| Crystal | Symmetry | System | Method | Remark | Specific surface energy [J/m²] |
|---|---|---|---|---|---|
| monoclinic tin telluride (Sn₂Te₅) | C2/m | (0 1 0) facet, thickness t = 6.4 Å | PET-MAD-S 1.6 (machine-learned potential) | - | 0.30 |
| orthorhombic Ba₅ZnIn₂ intermetallic | Pbam | (0 1 0) facet, thickness t = 14.1 Å | r2SCAN meta-GGA | - | 0.32 |
| Zr2CoS4 | Cm | (010) surface, 7.2 Å film | DFT (PBEsol) | - | 1.01 |
| Ta2TiSiC4 | P3m1 | (11-20) surface, 6.5 Å film | HSE06 hybrid DFT | doubtful: it includes the strain energy of another functional's geometry | 2.06 |